Calculated properties

crystalline Nb3MoN4 on amorphous ZrO2 with 7 O/nm² between them by DFT-r2SCAN (remark: a learned potential made the glass) => work function of the parted electrode 6.702 eV
largely disordered IrZr on a-ZrO<sub>2</sub> by DFT-r2SCAN (remark: a learned potential made the glass) => work function of the parted electrode 3.459 eV, unrelaxed work of separation 4.985 J/m²
MgGeAs<sub>2</sub> (001)/BaZrN<sub>2</sub> (001) stack by r²SCAN+rVV10 => work of separation 1.73 J/m², shortest distance across 1.89 Å, interface dipole 4.11 eV
Ag<sub>2</sub>F (01-11) contact on RbNdS<sub>2</sub> (10-14) by r²SCAN+rVV10 with HSE06 band edges (remark: this method failed a lab check: a barrier's change between two metals on one substrate; 4f levels left out) => electron barrier 1.48 eV, hole barrier 1.59 eV
Cu<sub>3</sub>Sn (100)/Fe<sub>2</sub>O<sub>3</sub> (01-12) stack by r²SCAN+rVV10 (remark: this method failed a lab check: work of separation) => work of separation 1.32 J/m²
Cs<sub>2</sub>SnCl<sub>6</sub> (100)/SrMoO<sub>4</sub> (001) stack by r²SCAN+rVV10 => work of separation 0.22 J/m², shortest distance across 3.05 Å, interface dipole -0.61 eV
Im-3m W(110) on F-43m CdTe(110) by r²SCAN+rVV10 with HSE06 band edges (remark: this method failed a lab check: a barrier's change between two metals on one substrate) => electron barrier -0.25 eV, hole barrier 1.54 eV [lab value: W on CdTe: Schottky barrier for holes = 1.05 eV]
ErAs on an InGaP<sub>2</sub> (110) substrate by DFT-r2SCAN => interface energy -0.23 J/m²